{"compound": "decomposition of adsorbed CHCHCHCHCH to adsorbed CHCHCH and adsorbed C₂H₂ on Al/Rh-terminated RhAl(110)", "method": "optB88-vdW//rev-vdW-DF2", "remark": "not checked against measurements", "reaction energy (each species adsorbed separately) [eV]": 0.08}
{"compound": "the reaction Me-amd* + O* → CH3NC(CH3)NCH2* + OH* on Ru(10-11)", "system": "Me-amd: N,N'-dimethylacetamidinate", "method": "RPBE//rev-vdW-DF2", "remark": "not checked against measurements", "reaction energy (each species adsorbed separately) [eV]": 0.22}
{"compound": "SiH₂CH₃(ads) → SiHCH₃(ads) + H(ads) on Si-terminated IrSi(011) (axes b < a < c)", "method": "RPBE//rev-vdW-DF2", "remark": "not checked against measurements", "reaction energy (each species adsorbed separately) [eV]": -0.21}
{"compound": "amorphous SiO₂ network averaging 1/6 OH group per Si atom (model stoichiometry Si₃₆O₇₅H₆)", "system": "reaction Si-OH + H2 → Si-H + H2O of one molecule with one Si-OH bond, for a single site chosen for its low-energy transition state, bond length 1.62 Å, the Si under attack bound to 4 O and the departing O to 1 H and 1 Si at 114° to that bond", "method": "PBE0-D3(BJ) on r2SCAN+rVV10 geometries", "remark": "the same calculation in r2SCAN+rVV10 missed its lab check on reaction energies; the glass is a bond-switching model", "reaction energy (from the free gas and the empty glass, with the by-product removed to the gas, negative if favourable) [eV]": 1.04}
{"compound": "AlI* → Al* + I* on CoAl(110) (Al/Co termination)", "method": "optB88-vdW//rev-vdW-DF2", "remark": "this method puts whole depositions too far uphill", "reaction energy (each species adsorbed separately) [eV]": -0.06}
{"compound": "splitting of surface-bound SiI₃N(C(CH₃)(NCH(CH₃)₂))(CH(CH₃)₂) into surface-bound SiI₃ and N,N'-diisopropylacetamidinate fragments on the Si-terminated (111) face of NiSi₂", "system": "iPr-amd: N,N'-diisopropylacetamidinate", "method": "rev-vdW-DF2", "remark": "not checked against measurements; a lower, chelated state may have been missed", "reaction energy (each species adsorbed separately) [eV]": -1.79}
{"compound": "CH₂CCHC(CH₂)O* → CH₂C(O)CHCCH* + H* on the Sc/Si-terminated ScSi(010) surface (lattice constants c < a < b)", "method": "RPBE//rev-vdW-DF2", "remark": "not checked against measurements", "reaction energy (each species adsorbed separately) [eV]": 0.23}
{"compound": "amorphous Al₂O₃ with 7.2 OH per 100 Å² of surface", "system": "reaction O-H* + MoCl5 → O-MoCl4* + HCl at a full inhibitor layer of ethanol (bound by EtOH + OH* → C2H5O* + H2O; 5.4 per nm²), surface cell area 1.11 nm²", "method": "optB88-vdW//r2SCAN+rVV10", "remark": "not checked against measurements; one patch of a glass that a learned potential made; the slab has a lower form", "reaction energy (from the separated reactants to the separated products) [eV]": -0.32}
{"compound": "Si₀.₅Ge₀.₅(100)-(2×1) slab with every dimer atom bonded to a single Cl", "system": "etch step (*Ge)GeCl3 → *GeCl + GeCl2(g) (GeCl2 leaving; once the site has reacted with 2 Cl2), site where one germanium atom initially binds three chlorine atoms at 2.17, 2.17 and 2.18 Å and a second germanium at 2.57 Å, in-plane cell area 1.22 nm²", "method": "r2SCAN+rVV10", "remark": "this method missed its lab check on desorption; includes the strain of a crowded layer; one random arrangement of the alloy", "reaction energy (to the separated products) [eV]": 0.28, "desorption energy of the gaseous product [eV]": 0.48}
{"compound": "cyclo[CCCH₂CH₂CCHCH₂CH]* → cyclo[CCCH₂CH₂CCCH₂CH]* + H* on Rh(211)", "method": "r2SCAN+rVV10//rev-vdW-DF2", "remark": "not checked against measurements; the slab's lower magnetic state isn't used", "reaction energy (each species adsorbed separately) [eV]": -0.75}
{"compound": "reaction Al(N(CH3)2)(EtCp)* → Al(N(CH3)2)* + (EtCp)* on Al/Ni-terminated NiAl(110)", "method": "RPBE//rev-vdW-DF2", "remark": "this method puts whole depositions too far uphill", "reaction energy (each species adsorbed separately) [eV]": 0.64}
{"compound": "amorphous SiO₂ with 4.1 OH per 100 Å² of surface", "system": "reaction O-H* + Ru(cymene)(chd) → O-Ru(cymene)(chd·H)* (Ru(cymene)(chd) = (1,3-cyclohexadiene)(p-cymene)ruthenium) at a full inhibitor layer of bis(dimethylamino)dimethylsilane (bound by SiMe2(NMe2)2 + H* → SiC4H12N* + C2H7N; 2.1 per nm²), surface cell area 1.45 nm²", "method": "r2SCAN+rVV10", "remark": "not checked against measurements; one patch of a glass that a learned potential made; the slab has a lower form", "reaction energy (from the separated reactants to the adsorbed products) [eV]": 0.52}